Calculated properties

Crystal	Space group	System	Method	Remark	Result
Mo2TaB2	P4/mbm	r2SCAN-relaxed structure	DFT-PBEsol	-	Sharvin conductance per unit area through the (001) plane 0.700 ×10¹⁵ S/m²; Sharvin conductance per unit area through the (100) plane 0.772 ×10¹⁵ S/m²; Sharvin conductance per unit area through the (110) plane 0.733 ×10¹⁵ S/m²; Sharvin conductance per unit area through the (101) plane 0.718 ×10¹⁵ S/m²; Sharvin conductance per unit area through the (111) plane 0.734 ×10¹⁵ S/m²
RhCl(PF3)2 adsorbed on Rh(111) with an H precoverage of 12.7 nm⁻²	-	surface cell area 1.57 nm²	r2SCAN+rVV10//rev-vdW-DF2	the same calculation in rev-vdW-DF2 missed its lab check on clean surfaces; it may split as it lands; the slab's lower magnetic state isn't used	change in adsorbate binding energy from the clean surface (positive = weakened, negative = strengthened) 0.56 eV
surface-hydroxylated (0001) α-Al2O3 (areal density of bridging OH = 15.3 nm⁻²)	-	surface O atom (bonded to H and Al, and to Al of the adsorbate; donating 2 H bonds to O; 0.2 Å above the adsorbate-free surface's top heavy atom) beside the adsorbed product of the step O-H* + AlEt3 → O-AlEt2* + C2H6, coverage 0.73 × 10¹⁴ cm⁻²	PBEsol ΔSCF on r2SCAN+rVV10 geometries	its lab check passed, but had no case like this; the product may have lower forms	O 1s core-level binding energy (CLBE, from the surface's pre-adsorption vacuum level, aligned to one measured peak) 536.13 eV; O 1s binding energy shift relative to the substrate peak 1.79 eV
amorphous InGaZnO4 of low density (4.75 g/cm³)	-	O atom (bonded to 1 Ga and 2 Zn; 2.93 Å from the defect) at interstitial H (charge -1; as a hydroxyl; nearest metals Zn at 2.5 Å, Zn at 2.5 Å, Zn at 3.2 Å, Ga at 3.6 Å and In at 3.6 Å)	DFT (r2SCAN)	not checked against measurements; a learned potential made the glass; metals trap two of the electrons, and in HSE06 such forms are almost never as stable as charge +1; without the cell's charged background, about 0.2 eV higher per unit of positive charge; with the core hole its sign may differ	initial-state ΔBE(O 1s) vs. the O mean in the defect-free film -0.36 eV; O 1s binding energy shift in the initial-state approximation, relative to the same atom without the defect -0.37 eV
amorphous In-Ga-Zn oxide (In:Ga:Zn = 1:3:6)	-	Zn atom (bonded to 4 O; 3.75 Å from the defect) at an O vacancy holding two H (charge +2; as one H on metal and a hydroxyl; the missing O was bonded to 1 Ga and 3 Zn; nearest metals Ga at 1.7 Å, Zn at 2.0 Å, Zn at 2.1 Å, Zn at 2.4 Å and Ga at 3.3 Å)	DFT (r2SCAN)	such values missed their lab check; a learned potential made the glass; includes a lasting rearrangement of the glass	⁶⁷Zn quadrupole coupling constant (C_Q) 25.7 MHz; quadrupolar asymmetry 0.66
SiCl2(ads) → SiCl(ads) + Cl(ads) on Si-terminated IrSi(011) (axes b < a < c)	-	-	RPBE//rev-vdW-DF2	-	forward activation barrier from the adsorbed reactant 0.28 eV; E_a,app (from the gas-phase reactant) -1.97 eV
bilayer of α-In2Se3 (fourfold side down) on α-In2Se3 (fourfold side up) midway between AcBbA BcCaB and AcBbA CaAbC stacking	-	planes listed from the bottom, A/B/C for anions, doped via symmetric top and back gates, Fermi-Dirac smearing of 300 K, atomic coordinates frozen	DFT (LDA)	not checked against measurements	electronic free energy relative to AcBbA BcCaB stacking with 3×10¹³ electrons per cm² 21.05 meV per unit cell
dissociation of adsorbed CH3NCH2CH2N into adsorbed CH2NCH2CH2N and H on the Al/Ni-terminated NiAl(110) surface	-	-	rev-vdW-DF2	this method missed its lab check	forward activation barrier from the adsorbed reactant 1.12 eV
Ta2O5 (amorphous)	-	one H2 molecule, at the minimum-energy site of one simulation cell, centre 2.5 Å from the closest atom of the guest-free glass, closest contact H···O = 2.18 Å	rev-vdW-DF2 on r2SCAN+rVV10 geometries	not checked against measurements; a learned potential made the glass	binding energy of the dissolved species in the host (free gas as zero, negative if bound) -0.03 eV
LiC6	P6/mmm	-	r2SCAN + SOC	not checked against measurements	product of bulk resistivity and electron mean free path for current along a, with constant mean free path 9.39 ×10⁻¹⁶ Ω m²; c-axis ρ₀λ figure of merit in the constant-mean-free-path approximation 40.5 ×10⁻¹⁶ Ω m²; direction-averaged ρ₀λ product (constant mean free path approximation) 12.6 ×10⁻¹⁶ Ω m²
AlN(10-10), with one NH2 on each top Al and one H on each top N, after adsorbing 8.6 HCl per nm²	-	reaction HCl(g) → HCl(surface, split or whole), 0.93 nm² surface cell	HSE06//r2SCAN+rVV10	not checked against measurements	mean differential reaction energy over the range from zero to this coverage -1.28 eV; coverage-averaged reaction energy, 6.5 nm⁻² → this coverage -1.40 eV
V_O near the a-HfO2/a-InGaZnO4 interface	-	4-coordinated site (all Hf) in a-HfO2, 3.7 Å away from interface 1, E_F at the top of the a-InGaZnO4 valence band, μ set by molecular O2	hybrid DFT (HSE06)	one site in one model; a lower structure may be missing; not checked against measurements	defect formation energy in charge state +2 -3.41 eV